First-principles data

Crystal & Symmetry & Method & Result \\
\hline
trigonal K2Cd2W2Te4Br3Cl3 & P3 & r2SCAN+rVV10 & calculated density 5.49 g/cm3; cohesive energy per atom 3.44 eV per atom \\
monoclinic ScGeSbTe4 & P21/m & r²SCAN & total magnetic moment per atom 0.00 Bohr magnetons per atom \\